Calculated properties

Crystal & Space group & System & Method & Remark & Result \\
\hline
gas-phase reaction Se(NEtMe)2 → Se(NHMe)(NEtMe) + C2H4 & - & - & transition-state theory on ωB97M-V//PBE0-D3(BJ) & not checked against measurements & log10 of the high-pressure rate constant in s⁻¹ (200 °C) -17.4; log10 of the high-pressure rate constant in s⁻¹ (300 °C) -12.0; log10 of the high-pressure rate constant in s⁻¹ (400 °C) -8.2 \\
α-cristobalite SiO2(101) with 4.9 NH2 per nm² & - & reaction N-H* + SiMe3(NMe2) → N-SiMe3* + HNMe2 (first ligand exchange), 1.63 nm² cell & ωB97M-V//r²SCAN+rVV10 with a CCSD(T) cluster correction & r2SCAN+rVV10 missed its lab check on barriers; the surface is metastable, as it has a lower form & activation barrier (from the adsorbed state) 1.34 eV; transition-state energy (relative to the separated reactants) 0.69 eV; reverse barrier (from the adsorbed products) 1.59 eV; overall barrier (largest rise from any state to a later one, desorption included) 1.34 eV \\
aluminum antimonide & F4̄3m & intrinsic stacking fault (ISF) on (111), under 3% tensile strain along the plane's normal, counting the work against that constant stress & PBEsol on r²SCAN geometries & not checked against measurements & fault energy 15.6 mJ/m² \\
(1̄11) face of bare monoclinic HfO₂ & - & ordered monolayer of the phosphonic acid C8H19O3P (R-PO(OH)2 → RPO3H* + H*, R = octyl, H* on a surface anion), 4.58 molecules per nm², 2 per cell & rev-vdW-DF2 & a proton has passed between the heads, so the equation gives their average form & number of gauche bonds in the tails 0 per cell; mean number of bonds to the surface 1.5 per molecule; mean bond length from the molecule's O to the surface's Hf 2.15 Å \\
CO/anatase-TiO₂(101), clean surface & - & coverage 0.86 per nm², intact & ωB97M-V//r²SCAN+rVV10 & - & adsorption energy (negative if bound) -0.46 eV \\
InGaZnO₄ (amorphous, low density, 5.53 g/cm³) & - & O atom (bonded to 2 In and 1 Ga; 3.40 Å from the defect) at an O vacancy (charge +2; the missing O was bonded to 2 In and 1 Ga; nearest metals In at 2.2 Å, Ga at 2.3 Å, In at 2.4 Å, In at 3.3 Å and Ga at 3.6 Å) & HSE06 on r²SCAN geometries & such values missed their lab check; a learned potential made the glass & quadrupole coupling C_Q of ¹⁷O 4.66 MHz \\
surface reaction cyclo[CH(SiH₂)CHCHCHCH](ads) → Cp(ads) + SiH₂(ads) on δ-Ni₂Si(100) with Ni termination (b < a < c setting) & - & - & RPBE//rev-vdW-DF2 & not checked against measurements & reaction energy (each species adsorbed separately) 0.23 eV \\
transition state of the gas-phase reaction Si(CH3)2(N(CH3)2)2 + HOSiH2OSiH2OH → Si(CH3)2(N(CH3)2)(OSiH2OSiH2OH) + HN(CH3)2 & - & singlet path; second reactant: a molecular model of a pair of neighbouring silanols; surface modeled: silica & ωB97X-D3(BJ) & - & H-N distance (forming bond) 1.03 Å; H-N Mayer bond order (forming bond) 0.89 \\
gaseous BH(OEt)⁻ & - & anion of: ethoxohydridoboron & ωB97M-V//ωB97X-D3(BJ) & - & ground-state spin multiplicity 1 \\
gas-phase reaction SiCl3(OH) → SiCl3 + OH & - & - & ωB97M(2)//PBE0-D3(BJ) & not checked against measurements & bond dissociation enthalpy at 298 K 543.9 kJ/mol \\
interstitial O at the Σ7 (321)[-111] symmetric tilt grain boundary in bcc W & - & one O atom per 0.38 nm² of boundary, pulled along its normal at 0 K with the lateral lattice held, 60-site bicrystal 5.5 Å across at its narrowest with boundaries 13 Å apart, strain counted from the clean bicrystal's length, tension positive & r2SCAN & not fully relaxed & normal stress (at 11.25% strain) 18.7 GPa; normal stress (at 12% strain) 17.0 GPa \\
gas-phase dissociative ionization e⁻ + ZnMe2(SMe2) → ZnMe(SMe2)⁺ + CH3 + 2 e⁻ & - & - & B2GP-PLYP-D3(BJ)//ωB97X-D3(BJ) & not checked against measurements & thermochemical threshold energy at 0 K 8.02 eV \\
Mo(321) slab with a BH adsorbate layer & - & 1.11 nm² cell & r²SCAN+rVV10//rev-vdW-DF2 & - & mean formation energy per adsorbate (0.9 per nm², against BH3(g) and H2(g)) -2.23 eV; mean formation energy per adsorbate (2.7 per nm², against BH3(g) and H2(g)) -2.22 eV; mean formation energy per adsorbate (5.4 per nm², against BH3(g) and H2(g)) -2.20 eV; mean formation energy per adsorbate (8.1 per nm², against BH3(g) and H2(g)) -2.09 eV; mean formation energy per adsorbate (10.8 per nm², against BH3(g) and H2(g)) -2.06 eV; mean formation energy per adsorbate (13.5 per nm², against BH3(g) and H2(g)) -2.01 eV \\
gaseous SiH2(NMe3) & - & name: dihydrido(trimethylamine)silicon & ωB97M-V//ωB97X-D3(BJ) & - & change in the cation's energy on relaxing from the neutral's geometry -0.61 eV \\
phosphosilicate glass with one P to eight Si (modelled as Si32P4O74) & - & reaction Si-O + H2O → Si-OH + H-O of one molecule with one Si-O bond, at the bond with the lowest transition state found & PBE0-D3(BJ) on r²SCAN+rVV10 geometries & barely checked against measurements; the glass is a bond-switching model; probably about 0.2 eV too low, to judge by coupled cluster on molecules & activation barrier (from the molecule's lowest state beside the bond) 0.89 eV \\
gaseous ReI5 & - & name: rhenium pentaiodide & r²SCAN-D4//ωB97X-D3(BJ) & not checked against measurements & adiabatic electron affinity 3.56 eV \\